AgSiBO4 [I-4]
functional: r²SCAN
position of the strongest Raman peak: 391 1/cm
% of total integrated Raman intensity in the dominant peak: 39
absolute Raman scattering efficiency of the strongest line: 29 ×10⁻⁹ per cm per sr
total Raman efficiency S_tot: 75 ×10⁻⁹ per cm per sr
mean optical dielectric constant: 3.02

Cu2AgPS4 [Pmn21], holes
functional: r2SCAN + spin-orbit coupling
maximum S²σ/τ at room temperature: 6.1 ×10¹⁰ W/(m K² s)
maximum S²σ/τ at 600 K: 20 ×10¹⁰ W/(m K² s)
maximum S²σ/τ at 900 K: 32 ×10¹⁰ W/(m K² s)

ZnC2O4N4H6 (zinc hydrazinecarboxylate) [Pc], n-type carriers
functional: HSE06 + spin-orbit coupling
thermoelectric power (TEP) at room temperature with doping of 1e+18 per cubic centimetre: -591 μV/K
thermoelectric power (TEP) at room temperature with doping of 1e+19 per cubic centimetre: -393 μV/K
thermoelectric power (TEP) at room temperature with doping of 1e+20 per cubic centimetre: -201 μV/K
thermoelectric power (TEP) at room temperature with doping of 1e+21 per cubic centimetre: -50 μV/K

NiMnTeO6 [P42nm]
functional: r2SCAN+U and HSE06
maximum e33 over all directions: 0.13 C m⁻²
highest longitudinal piezoelectric charge constant d: 0.6 pC/N
maximum shear piezoelectric coefficient d: 0.7 pC/N
magnitude of the hydrostatic piezoelectric coefficient dh: 0.3 pC/N
maximum longitudinal g coefficient: 4.9 mV m/N
maximum thickness-mode electromechanical coupling coefficient k_t²: 0.0 %

CaB6O10 (calcium hexaborate) [P21/c]
functional: r²SCAN
one-dimensional rms displacement of Ca atoms at 298 K: 0.100 angstrom
one-dimensional rms displacement of B atoms at 298 K: 0.084 angstrom
one-dimensional rms displacement of O atoms at 298 K: 0.097 angstrom

RhTbSr3O6 [R-3c]
functional: r²SCAN
remark: 4f levels left out
energy above hull (E_hull): 0.0 meV per atom
ρ_calc: 6.57 g/cm^3

cubic perovskite BaNbO3 [Pm-3m]
functional: r²SCAN
plasma frequency ωp: 4.7 eV
root mean square electron velocity on the Fermi surface: 0.68 ×10⁶ m/s
Fermi-level density of states g(EF) summed over spin: 0.25 per eV per atom
λ: 0.20
transport electron-phonon coupling constant: 0.25
energy below which phonons contribute 50% of the transport coupling constant λtr: 48 meV

RbAuO [I4/mmm]
functional: r²SCAN
one-dimensional rms displacement of Rb atoms at 298 K: 0.138 angstrom
one-dimensional rms displacement of Au atoms at 298 K: 0.119 angstrom
one-dimensional rms displacement of O atoms at 298 K: 0.130 angstrom

EuNaS2 [R-3m]
functional: PBEsol
ωp for majority-spin electrons: 1.9 eV
N(EF) for majority spin: 1.19 per eV per atom
majority-spin electron–phonon coupling constant λ: 0.19
majority-spin transport electron-phonon coupling constant: 0.21

Ga8As7N [F-43m], holes
functional: r2SCAN + spin-orbit coupling
remark: The undoped crystal's own electrons and holes change the coefficient by 10 μV/K or more up to 10²⁰ per cm³ at 300 K, up to 10²⁰ at 600 K and up to 10²⁰ at 900 K, and the second set's often at heavier doping and lower temperature too. Those values, of which some even have their sign reversed, hang on the overlap, and on giving electrons and holes the same relaxation time. r2SCAN can close a real gap. HSE06 gives these bands no gap
maximum S²σ/τ at room temperature: 10 ×10¹⁰ W/(m K² s)
maximum S²σ/τ at 600 K: 30 ×10¹⁰ W/(m K² s)
maximum S²σ/τ at 900 K: 48 ×10¹⁰ W/(m K² s)

tetradymite-type Sb2Te2Se
functional: HSE06 + spin-orbit coupling
300 K intrinsic carrier concentration: 1e+17 cm^-3
600 K intrinsic carrier concentration: 9.9e+17 cm^-3
900 K intrinsic carrier concentration: 4.7e+18 cm^-3

NaZnHP2O7 [P-1]
functional: r²SCAN
Na phonon band center: 159 1/cm
Zn phonon band center: 164 1/cm
H phonon band center: 1473 1/cm
P phonon band center: 640 1/cm
O phonon band center: 520 1/cm

MoO3 (molybdenum(VI) oxide) [Pc]
functional: r2SCAN+rVV10
energy above hull (E_hull): 79 meV per atom
cohesive energy: 5.65 eV/atom
ρ_calc: 4.76 g/cm^3
experiment: MoO3 (Pnma): density 4.69 g/cm³ (298 K); MoO3 (orthorhombic, Pnma): cohesive energy 2136 kJ/mol (atomization energy at 0 K)

W2AgErO8 [C2/m], at 300 K
functional: r²SCAN
median mean free path (MFP) of heat-conducting phonons: 4.7 nm
median group velocity of heat-carrying phonons: 1.7 km s⁻¹
κ-weighted median phonon relaxation time: 3.3 ps

V3MnS8 [P63mc], at 600 K
functional: r²SCAN
frequency below which phonons contribute 50% of κL in 100 nm grains: 54 1/cm
frequency below which phonons contribute 90% of κL in 100 nm grains: 103 1/cm

NaGeTaO5 [C2/c]
functional: r²SCAN
vibrational Helmholtz free energy at 50 K: 68 meV per atom
vibrational Helmholtz free energy at 100 K: 66 meV per atom
vibrational Helmholtz free energy at 200 K: 56 meV per atom
vibrational Helmholtz free energy at 298 K: 38 meV per atom
vibrational Helmholtz free energy at 600 K: -53 meV per atom
vibrational Helmholtz free energy at 1000 K: -228 meV per atom